First-principles data

Calculations on GaAl3SbAs3 (space group R3m, No. 160) with SevenNet-l3i5 (machine-learned potential) yield a K0 of 59 GPa.
With HSE06, we obtain for Mn2FeZn (space group P4/mmm) (remark: doubtful: it relaxed to a cell whose proportions differ from the given one's by over 8%) a K0 of 87 GPa.
Calculations on Zn2Ge2PAs3 (space group C2, No. 5) with PBEsol yield a K0 of 72 GPa.
Calculations on intermetallic NbMoRu (space group P4/nmm, No. 129) with PBEsol yield a K0 of 247 GPa.
Calculations on intermetallic Mo3Ir (space group Pm-3n, No. 223) with PBEsol yield a K0 of 307 GPa.
Calculations on CsKNaSb (space group P-3m1) with PBEsol yield a K0 of 13 GPa.
With HSE06, we obtain for hafnium zirconium nitride (HfZr2N) (space group Immm, No. 71) a K0 of 151 GPa.
With HSE06, we obtain for TiRu2IrAl2 (space group Cmmm) a K0 of 243 GPa.
Calculations on copper gallium iron telluride (Cu2GaFeTe4) (space group I-4, No. 82) with MACE-MPA-0 (machine-learned potential) yield a K0 of 50 GPa.
With PBEsol, we obtain for yttrium platinum nitride (Y2PtN2) (space group I4/mmm, No. 139) a K0 of 167 GPa.
Calculations on Na2Ag2Br3I (space group P4/mmm, No. 123) with SG4 yield a K0 of 31 GPa.
Calculations on Sr2Ru4Si2AsP (space group Amm2) with HSE06 yield a K0 of 86 GPa.
Calculations on intermetallic Rh2CuAl (space group P4/mmm, No. 123) with PBEsol yield a K0 of 218 GPa.
Calculations on magnesium mercury oxide (MgHgO2) (space group R-3m, No. 166) with PBEsol yield a K0 of 105 GPa.
With PET-MAD-S 1.6 (machine-learned potential), we obtain for MgZn4Se3Te2 (space group Cm, No. 8) a K0 of 51 GPa.
With PBEsol, we obtain for intermetallic TiTaRuAl3 (space group Amm2, No. 38) a K0 of 162 GPa.
Calculations on Sr2MnO2Cl2 (space group I4/mmm, No. 139) with SevenNet-l3i5 (machine-learned potential) yield a K0 of 60 GPa.
With LDA, we obtain for KGaPH (space group P3m1, No. 156) a K0 of 42 GPa.
With MACE-MPA-0 (machine-learned potential), we obtain for MgAlIn2 (space group I-4m2) a K0 of 44 GPa.
Calculations on LaPt2Mg2 (space group P4/mmm) with PBEsol yield a K0 of 94 GPa.
With PET-MAD-S 1.6+D3(BJ) (machine-learned potential), we obtain for K2ThSnSe2S2 (space group P2/m, No. 10) a K0 of 35 GPa.
With PBEsol, we obtain for Al5PAs3Sb (space group R3m, No. 160) a K0 of 70 GPa.
With PBEsol, we obtain for niobium zirconium tantalum silicide (NbZrTa2Si2) (space group Fmm2, No. 42) a K0 of 195 GPa.
With PBEsol, we obtain for YIn3Cu4O8 (space group R-3m) a K0 of 130 GPa.